| crystal | space group | theory | result |
|---|---|---|---|
| Ti$_{4}$Mo$_{3}$Pt | Pmmm | r²SCAN | ρλ product along the least favorable axis 10.5 ×10⁻¹⁶ Ω m² |
| LaNiRu$_{2}$Ga$_{4}$ | R$\bar{3}$m | r²SCAN | ρλ product along the least favorable axis 31.7 ×10⁻¹⁶ Ω m² |
| Gd$_{3}$CoNi | C2/m | r²SCAN | ρλ product along the least favorable axis 30.4 ×10⁻¹⁶ Ω m²; degree of spin polarization of the current -3 % |
| La$_{10}$Ge$_{3}$Se$_{7}$ | C2/m | r²SCAN+rVV10 | ρλ product along the least favorable axis 29.5 ×10⁻¹⁶ Ω m² |
| trimolybdenum phosphide | I$\bar{4}$2m | r²SCAN | ρλ product along the least favorable axis 20.5 ×10⁻¹⁶ Ω m² |
| SrCaRhSi | R3m | r²SCAN+rVV10 | ρλ product along the least favorable axis 41.6 ×10⁻¹⁶ Ω m² |
| MnPt$_{2}$Al$_{8}$ | Immm | r²SCAN | ρλ product along the least favorable axis 29.0 ×10⁻¹⁶ Ω m² |
| Zr2Fe3Sn | P63/mmc | r²SCAN | ρλ product along the least favorable axis 23.6 ×10⁻¹⁶ Ω m²; degree of spin polarization of the current 18 % |
| LaYIrGa | Amm2 | r²SCAN | ρλ product along the least favorable axis 28.2 ×10⁻¹⁶ Ω m² |
| Pt5Sb2 | Cmcm | r²SCAN | ρλ product along the least favorable axis 28.9 ×10⁻¹⁶ Ω m² |
| MgZr2Se4 | P2/m | r²SCAN | ρλ product along the least favorable axis 134 ×10⁻¹⁶ Ω m² |
| Ca$_{2}$IrPd$_{3}$Sn$_{4}$ | P$\bar{4}$m2 | r²SCAN | ρλ product along the least favorable axis 115 ×10⁻¹⁶ Ω m² |
| Li$_{3}$Rh$_{2}$Zn | Fddd | r²SCAN | ρλ product along the least favorable axis 39.2 ×10⁻¹⁶ Ω m² |
| chromium diselenide | P$\bar{3}$m1 | r²SCAN+rVV10 | ρλ product along the least favorable axis 24.5 ×10⁻¹⁶ Ω m²; degree of spin polarization of the current 35 % |
| Mg$_{5}$ZrAu$_{6}$ | Immm | r²SCAN | ρλ product along the least favorable axis 19.1 ×10⁻¹⁶ Ω m² |
| BaCa10Mg2 | Fmmm | r²SCAN | ρλ product along the least favorable axis 25.8 ×10⁻¹⁶ Ω m² |
| Pd$_{8}$Al$_{2}$S | C2/m | r²SCAN | ρλ product along the least favorable axis 27.5 ×10⁻¹⁶ Ω m² |
| Y$_{2}$PdZn$_{5}$ | Cmcm | r²SCAN | ρλ product along the least favorable axis 35.8 ×10⁻¹⁶ Ω m² |
| Ca$_{2}$Ni$_{4}$Sb$_{3}$As | P$\bar{4}$m2 | r²SCAN | ρλ product along the least favorable axis 27.5 ×10⁻¹⁶ Ω m² |
| V$_{2}$Cr$_{4}$Zn$_{3}$C$_{3}$ | C2/c | r²SCAN | ρλ product along the least favorable axis 188 ×10⁻¹⁶ Ω m² |
| Mg$_{2}$Rh$_{2}$IrZn$_{5}$ | P4/mbm | r²SCAN | ρλ product along the least favorable axis 23.8 ×10⁻¹⁶ Ω m² |
| TlAg$_{2}$MnCl$_{6}$ | P1 | r²SCAN+U+rVV10 | ρλ product along the least favorable axis 285 ×10⁻¹⁶ Ω m²; degree of spin polarization of the current 91 % |
| BaSr$_{2}$GaO | P4/mmm | r²SCAN+rVV10 | ρλ product along the least favorable axis 65.9 ×10⁻¹⁶ Ω m² |
| NbW4Ir5 | P4/mmm | r²SCAN | ρλ product along the least favorable axis 14.5 ×10⁻¹⁶ Ω m² |